Relaxed structures from a DFT study of Mg on In's site at the In core of the 90° Shockley partial in InP (F-43m)

They can include metastable forms and reference structures, such as a clean host or a free molecule. Learned potentials proposed many of the starting structures, and made any amorphous part.

The defect in the dipole's cell (In287MgP288, net moment 1 μB), relaxed in r2SCAN:
576
Lattice="20.4103 -20.5032 0.021 22.9027 20.5032 -0.0398 0 0 16.707" pbc="T T T"
P 21.23 -17.522 0.017
In 23.625 -16.659 0.022
P 16.279 -14.099 0.016
P 23.513 -14.1 0.011
In 18.698 -13.246 0.015
P 11.413 -10.675 0.028
P 18.673 -10.682 0.009
In 21.087 -9.83 0.005
P 21.135 -7.268 0
P 28.299 -7.259 -0.003
In 30.7 -6.427 0.016
In 8.969 -6.35 0.023
P 30.774 -3.868 -0.001
P 37.693 -3.924 -0.002
P 8.888 -3.784 0.024
In 3.981 -2.978 0.018
P 19.331 -0.457 -0.009
In 1.142 0.428 0.019
In 8.395 0.415 0.032
P 36.879 2.931 -0.001
In 39.291 3.843 -0.018
In 24.481 3.867 -0.018
P 17.411 6.432 -0.004
P 24.593 6.422 -0.009
P 31.878 6.357 0.037
In 34.304 7.242 -0.002
In 19.815 7.273 -0.01
In 27.019 7.269 -0.002
P 12.65 9.798 -0.016
P 19.832 9.824 -0.001
P 27.055 9.832 -0.005
In 15.043 10.636 0.026
In 22.232 10.69 -0.011
In 29.477 10.693 0.01
P 22.186 13.247 -0.014
P 29.455 13.261 -0.009
In 17.392 14.035 -0.006
In 24.592 14.104 -0.017
P 24.471 16.661 -0.03
In 19.64 17.495 -0.026
P 3.574 -0.44 0.087
In 31.87 3.774 0.102
P 15.007 13.179 0.078
In 33.175 -3.067 0.261
P 33.926 -0.617 0.876
P 36.004 -0.614 1.775
In 12.659 -6.327 2.043
P 12.713 -3.747 1.955
In 15.212 -2.993 2.045
P 30.035 -0.493 1.994
In 25.374 0.446 1.987
Mg 11.443 0.636 1.965
In 6.767 3.896 2.044
In 9.057 7.303 2.039
P 17.629 -17.512 2.1
In 20.038 -16.654 2.104
P 19.914 -14.098 2.1
P 27.085 -14.06 2.073
In 15.026 -13.278 2.106
In 22.319 -13.245 2.097
P 15.034 -10.696 2.1
P 22.285 -10.687 2.09
P 29.445 -10.662 2.078
In 31.857 -9.887 2.085
In 10.209 -9.776 2.121
In 17.459 -9.836 2.099
In 24.683 -9.821 2.09
P 31.847 -7.353 2.086
P 17.514 -7.265 2.101
P 24.719 -7.266 2.083
P 10.222 -7.188 2.112
In 19.941 -6.415 2.089
In 27.118 -6.416 2.081
P 20.092 -3.851 2.09
P 27.223 -3.86 2.069
P 5.246 -3.807 2.117
In 36.52 -3.121 2.103
In 22.519 -2.975 2.074
In 29.621 -3.032 2.083
P 15.731 -0.449 2.096
P 22.927 -0.432 2.053
In 4.855 0.436 2.13
In 18.192 0.429 2.08
In 40.864 0.442 2.054
P 4.407 2.975 2.081
P 18.46 2.979 2.072
P 25.697 2.992 2.056
P 11.356 3.096 2.069
In 35.545 3.707 2.088
In 28.16 3.821 2.066
In 13.717 3.925 2.127
In 20.875 3.852 2.07
P 35.505 6.31 2.074
P 20.989 6.407 2.079
P 28.236 6.39 2.079
P 13.827 6.458 2.081
In 30.673 7.234 2.129
In 16.229 7.262 2.095
In 23.396 7.28 2.079
P 16.241 9.804 2.109
P 23.433 9.839 2.08
P 30.699 9.818 2.098
In 18.632 10.664 2.089
In 25.847 10.7 2.081
P 18.586 13.214 2.09
P 25.82 13.263 2.075
In 20.973 14.086 2.076
In 28.237 14.133 2.082
P 20.846 16.64 2.061
In 23.233 17.51 2.055
P 22.864 20.056 2.055
In 34.229 -6.526 2.212
In 7.669 -2.904 2.151
P 7.34 -0.352 2.237
P 33.032 2.877 2.239
P 34.169 -3.994 2.381
In 32.355 0.399 2.629
P 12.302 -0.478 3.997
In 28.826 0.426 4.032
In 37.119 0.418 3.995
In 11.629 -2.938 4.144
P 26.435 -0.438 4.122
P 39.603 -0.44 4.083
In 21.743 0.437 4.148
In 39.289 3.831 4.141
In 24.489 3.855 4.144
P 10.24 6.534 4.146
P 24.45 16.651 4.148
In 19.649 17.526 4.14
P 21.236 -17.523 4.19
In 23.633 -16.663 4.192
P 16.277 -14.11 4.187
P 23.509 -14.109 4.185
In 18.696 -13.254 4.185
In 25.9 -13.249 4.178
P 11.417 -10.688 4.2
P 18.676 -10.692 4.181
P 25.853 -10.698 4.176
In 28.246 -9.859 4.171
In 13.831 -9.784 4.18
In 21.089 -9.837 4.178
P 21.139 -7.276 4.172
P 28.247 -7.321 4.171
P 13.856 -7.198 4.162
In 30.662 -6.582 4.179
In 16.3 -6.372 4.179
In 23.543 -6.406 4.168
In 9.024 -6.254 4.207
P 30.642 -4.063 4.155
P 37.711 -3.899 4.201
P 16.409 -3.797 4.175
P 23.682 -3.849 4.16
P 9.06 -3.648 4.219
In 3.95 -2.985 4.192
In 18.882 -2.982 4.165
In 26.089 -2.984 4.155
P 3.582 -0.439 4.168
P 19.29 -0.438 4.194
In 1.164 0.431 4.155
In 14.639 0.439 4.244
P 29.351 2.947 4.177
P 14.916 2.985 4.154
P 22.061 2.985 4.151
P 36.855 2.965 4.159
P 7.867 3.116 4.17
In 17.308 3.845 4.173
In 10.234 4.008 4.158
P 31.874 6.348 4.239
P 17.402 6.396 4.179
P 24.604 6.417 4.159
In 34.307 7.225 4.167
In 12.646 7.304 4.169
In 19.8 7.257 4.17
In 27.028 7.277 4.162
P 12.642 9.838 4.17
P 19.826 9.809 4.173
P 27.074 9.846 4.165
In 15.051 10.625 4.206
In 22.223 10.681 4.169
In 29.497 10.726 4.178
P 22.179 13.237 4.164
P 29.505 13.308 4.167
In 17.396 14.053 4.184
In 24.582 14.096 4.16
In 31.854 3.765 4.322
P 15.028 13.16 4.254
In 8.376 0.605 4.426
In 32.934 -3.115 4.46
P 32.252 -0.633 5.101
In 10.846 0.591 5.748
P 30.173 -0.63 5.94
P 36.14 -0.493 6.144
P 20.095 -3.851 6.241
In 29.585 -3.121 6.23
In 22.52 -2.978 6.245
P 22.919 -0.436 6.231
In 40.85 0.428 6.165
In 25.335 0.46 6.23
P 25.676 3.004 6.242
P 11.415 3.057 6.195
In 20.887 3.845 6.244
In 28.124 3.852 6.237
P 13.829 6.431 6.241
In 9.048 7.31 6.246
In 23.401 7.269 6.248
P 25.803 13.241 6.248
In 28.216 14.101 6.248
P 20.845 16.654 6.233
In 23.234 17.523 6.236
P 22.887 20.074 6.207
P 17.607 -17.522 6.273
In 20.022 -16.667 6.276
P 19.904 -14.108 6.276
P 27.075 -14.057 6.287
In 22.31 -13.254 6.274
In 15.07 -13.236 6.276
P 15.051 -10.667 6.264
P 22.277 -10.695 6.269
P 29.443 -10.654 6.269
In 31.852 -9.865 6.285
In 10.213 -9.783 6.288
In 17.475 -9.822 6.265
In 24.674 -9.83 6.261
P 17.525 -7.258 6.25
P 24.706 -7.276 6.259
P 31.846 -7.328 6.292
P 10.227 -7.195 6.289
In 19.949 -6.41 6.255
In 27.107 -6.442 6.261
In 12.669 -6.335 6.284
P 27.188 -3.891 6.254
P 5.203 -3.848 6.274
P 12.742 -3.756 6.306
In 36.51 -3.037 6.272
In 7.61 -2.93 6.281
In 15.232 -2.926 6.299
P 6.999 -0.437 6.332
In 4.629 0.425 6.312
In 18.108 0.433 6.302
P 4.375 2.982 6.274
P 18.48 2.975 6.253
In 35.637 3.834 6.282
In 6.74 3.897 6.279
In 13.798 3.883 6.252
P 20.995 6.403 6.254
P 28.225 6.413 6.258
P 35.554 6.397 6.259
In 16.226 7.258 6.271
In 30.661 7.258 6.304
P 16.242 9.802 6.292
P 23.431 9.828 6.254
P 30.695 9.833 6.272
In 18.635 10.657 6.263
In 25.844 10.681 6.253
P 18.596 13.205 6.263
In 20.976 14.097 6.25
In 34.239 -6.517 6.357
P 15.658 -0.387 6.407
P 33.215 2.934 6.418
P 34.191 -3.978 6.464
In 33.835 0.448 6.809
P 10.547 -0.451 8.088
P 26.622 -0.428 8.244
In 29.118 0.433 8.173
In 37.366 0.394 8.19
P 13.897 -7.251 8.343
P 21.135 -7.267 8.349
In 16.332 -6.409 8.348
In 23.544 -6.4 8.348
P 16.483 -3.853 8.335
P 23.688 -3.838 8.336
In 18.926 -2.994 8.34
In 26.096 -2.955 8.334
In 11.265 -2.919 8.28
P 19.367 -0.46 8.32
P 39.764 -0.45 8.297
In 21.768 0.443 8.315
P 7.925 2.985 8.339
P 22.069 2.99 8.335
P 29.385 2.976 8.303
P 15.002 3.107 8.336
In 39.293 3.842 8.335
In 10.279 3.908 8.295
In 17.374 3.91 8.342
In 24.489 3.867 8.334
P 24.596 6.421 8.343
P 10.247 6.454 8.312
In 12.646 7.266 8.328
In 19.833 7.29 8.344
P 12.646 9.803 8.337
P 27.051 9.826 8.348
In 22.238 10.697 8.343
P 29.438 13.243 8.345
P 22.186 13.252 8.34
In 17.393 14.036 8.346
In 24.59 14.105 8.337
P 24.462 16.659 8.325
In 19.643 17.497 8.327
P 21.216 -17.525 8.371
In 23.606 -16.657 8.376
P 16.28 -14.1 8.37
P 23.506 -14.098 8.366
In 18.699 -13.247 8.366
In 25.884 -13.195 8.358
P 11.414 -10.678 8.382
P 18.674 -10.683 8.358
P 25.868 -10.647 8.354
In 13.842 -9.821 8.362
In 21.087 -9.829 8.356
In 28.267 -9.799 8.352
P 28.298 -7.25 8.353
In 8.948 -6.378 8.378
In 30.702 -6.423 8.369
P 30.778 -3.862 8.354
P 37.696 -3.923 8.351
P 8.85 -3.822 8.381
In 3.968 -2.982 8.373
P 3.552 -0.443 8.44
In 1.127 0.426 8.375
In 8.163 0.41 8.419
P 36.88 2.931 8.352
P 17.44 6.449 8.353
P 31.878 6.355 8.39
In 34.303 7.24 8.351
In 27.019 7.265 8.351
P 19.841 9.837 8.353
In 15.041 10.638 8.379
In 29.471 10.68 8.363
P 15.008 13.182 8.431
In 14.527 0.595 8.528
In 31.869 3.773 8.455
In 33.182 -3.068 8.617
P 33.933 -0.613 9.232
In 12.048 0.607 9.824
P 36.008 -0.618 10.12
P 12.754 -3.731 10.292
P 30.033 -0.489 10.346
In 25.391 0.448 10.334
P 27.077 -14.057 10.429
P 22.282 -10.685 10.445
P 29.443 -10.664 10.431
In 31.854 -9.884 10.438
In 17.462 -9.84 10.449
In 24.68 -9.817 10.445
P 31.845 -7.351 10.44
P 17.52 -7.272 10.446
P 24.716 -7.261 10.437
In 19.944 -6.416 10.44
In 27.115 -6.409 10.436
In 12.671 -6.313 10.391
P 20.099 -3.854 10.436
P 27.22 -3.853 10.422
In 22.524 -2.971 10.424
In 29.62 -3.028 10.436
In 15.274 -2.942 10.397
P 15.917 -0.455 10.42
P 22.951 -0.431 10.392
In 18.283 0.429 10.427
In 40.865 0.442 10.415
P 4.386 2.975 10.437
P 11.42 3.048 10.379
P 18.508 2.983 10.425
P 25.703 2.996 10.412
In 35.544 3.707 10.44
In 28.164 3.822 10.421
In 6.743 3.9 10.397
In 20.902 3.859 10.427
In 13.776 3.957 10.386
P 35.505 6.309 10.428
P 21.004 6.414 10.433
P 28.239 6.392 10.433
P 13.838 6.486 10.432
In 9.052 7.301 10.386
In 16.243 7.275 10.438
In 23.406 7.284 10.434
P 23.436 9.841 10.434
In 18.636 10.672 10.442
In 25.848 10.698 10.436
P 18.588 13.221 10.445
P 25.814 13.259 10.43
In 20.974 14.091 10.431
In 28.229 14.124 10.437
P 20.845 16.644 10.417
In 23.232 17.512 10.413
P 22.869 20.06 10.424
P 17.627 -17.513 10.457
In 20.035 -16.654 10.463
P 19.911 -14.098 10.455
In 15.027 -13.282 10.46
In 22.315 -13.243 10.454
P 15.036 -10.701 10.456
In 10.213 -9.773 10.474
P 10.232 -7.185 10.462
P 5.227 -3.819 10.471
In 36.521 -3.126 10.456
In 7.648 -2.922 10.506
In 4.787 0.431 10.51
In 30.676 7.236 10.483
P 16.245 9.816 10.462
P 30.703 9.819 10.451
In 34.228 -6.527 10.566
P 7.237 -0.384 10.637
P 33.031 2.877 10.592
P 34.17 -3.995 10.738
In 32.357 0.397 10.986
P 12.336 -0.424 12.202
In 11.647 -2.894 12.446
P 39.592 -0.44 12.437
In 28.828 0.426 12.39
In 37.108 0.418 12.354
P 21.235 -17.523 12.55
P 16.276 -14.112 12.543
P 23.506 -14.108 12.542
In 18.695 -13.254 12.542
In 25.897 -13.247 12.534
P 18.675 -10.692 12.536
P 25.851 -10.695 12.53
In 28.245 -9.858 12.523
In 13.831 -9.783 12.532
In 21.087 -9.835 12.533
P 21.137 -7.275 12.527
P 28.246 -7.319 12.524
P 13.86 -7.196 12.512
In 30.66 -6.581 12.534
In 16.311 -6.392 12.527
In 23.542 -6.402 12.524
P 30.64 -4.061 12.509
P 16.437 -3.825 12.52
P 23.681 -3.845 12.515
In 18.903 -2.989 12.519
In 26.088 -2.979 12.51
P 19.394 -0.457 12.532
P 26.434 -0.433 12.481
In 1.164 0.431 12.535
In 14.719 0.42 12.461
In 21.817 0.44 12.508
P 29.352 2.948 12.533
P 14.926 2.981 12.456
P 22.078 2.991 12.515
P 36.853 2.965 12.513
P 7.868 3.098 12.503
In 17.314 3.845 12.496
In 39.288 3.829 12.498
In 24.502 3.861 12.504
In 10.239 3.967 12.459
P 17.408 6.397 12.524
P 24.612 6.422 12.516
P 10.247 6.503 12.473
In 34.307 7.227 12.521
In 12.643 7.307 12.513
In 19.805 7.259 12.518
In 27.035 7.281 12.518
P 12.639 9.84 12.523
P 19.828 9.812 12.526
P 27.079 9.851 12.519
In 22.225 10.683 12.522
In 29.502 10.731 12.531
P 22.179 13.239 12.519
P 29.512 13.313 12.517
In 17.395 14.053 12.539
In 24.582 14.097 12.516
P 24.449 16.652 12.505
In 19.646 17.526 12.496
In 23.632 -16.662 12.554
P 11.417 -10.686 12.554
In 9.033 -6.245 12.551
P 37.708 -3.899 12.558
P 9.075 -3.637 12.559
In 3.95 -2.988 12.551
P 3.581 -0.441 12.576
P 31.874 6.349 12.594
In 15.05 10.625 12.557
P 15.027 13.16 12.609
In 8.378 0.585 12.747
In 31.854 3.766 12.676
In 32.931 -3.112 12.815
P 32.247 -0.632 13.457
In 10.88 0.623 13.985
P 30.168 -0.632 14.301
P 36.13 -0.494 14.502
In 40.84 0.429 14.524
P 11.394 3.079 14.531
In 13.764 3.892 14.503
P 17.608 -17.521 14.629
In 20.023 -16.666 14.635
P 19.903 -14.107 14.633
P 27.084 -14.063 14.635
In 22.31 -13.254 14.631
In 15.068 -13.234 14.63
P 15.05 -10.665 14.617
P 22.276 -10.694 14.624
P 29.446 -10.664 14.613
In 31.853 -9.867 14.64
In 10.215 -9.775 14.641
In 17.476 -9.825 14.622
In 24.673 -9.829 14.615
P 17.526 -7.262 14.61
P 24.704 -7.275 14.614
P 31.845 -7.331 14.646
P 10.23 -7.185 14.638
In 19.95 -6.413 14.614
In 27.106 -6.443 14.615
In 12.667 -6.319 14.623
P 20.1 -3.854 14.604
P 27.185 -3.892 14.609
P 5.22 -3.841 14.627
P 12.734 -3.731 14.631
In 29.581 -3.123 14.584
In 15.239 -3.005 14.635
In 22.526 -2.977 14.606
In 36.505 -3.037 14.628
In 7.633 -2.929 14.628
P 15.754 -0.461 14.61
P 22.934 -0.436 14.615
In 18.218 0.43 14.595
In 25.347 0.461 14.6
P 4.398 2.982 14.627
P 18.463 2.981 14.602
P 25.681 3.006 14.604
In 20.882 3.848 14.598
In 35.634 3.833 14.637
In 6.767 3.891 14.624
In 28.128 3.855 14.595
P 13.829 6.434 14.586
P 20.992 6.404 14.607
P 28.228 6.416 14.614
P 35.553 6.397 14.613
In 9.058 7.298 14.575
In 16.225 7.259 14.607
In 23.401 7.271 14.602
P 16.241 9.801 14.644
P 23.433 9.829 14.608
P 30.698 9.839 14.627
In 18.635 10.655 14.614
In 25.846 10.685 14.607
P 18.595 13.204 14.618
P 25.81 13.246 14.601
In 20.975 14.097 14.605
In 28.226 14.108 14.6
P 20.844 16.653 14.588
In 23.233 17.523 14.593
P 22.875 20.072 14.573
In 34.237 -6.518 14.712
P 7.085 -0.429 14.73
In 4.695 0.43 14.694
In 30.663 7.263 14.659
P 34.187 -3.98 14.818
P 33.213 2.935 14.772
In 33.822 0.448 15.169
P 10.934 -0.318 16.431
In 29.118 0.433 16.531
In 37.357 0.393 16.548
In 11.297 -2.85 16.627
P 26.623 -0.431 16.613
In 25.894 -13.2 16.708
P 25.871 -10.652 16.705
In 13.839 -9.814 16.713
In 28.271 -9.809 16.7
P 13.888 -7.24 16.691
In 16.329 -6.418 16.706
In 23.544 -6.402 16.704
P 16.476 -3.854 16.703
P 23.688 -3.84 16.697
In 18.924 -3 16.697
In 26.097 -2.958 16.691
P 39.753 -0.453 16.651
In 21.75 0.44 16.686
In 15.009 0.674 16.694
P 7.949 2.977 16.687
P 22.055 2.988 16.69
P 29.386 2.976 16.66
P 14.885 3.152 16.683
In 10.282 3.939 16.652
In 17.339 3.895 16.692
P 10.247 6.476 16.659
In 12.65 7.261 16.682
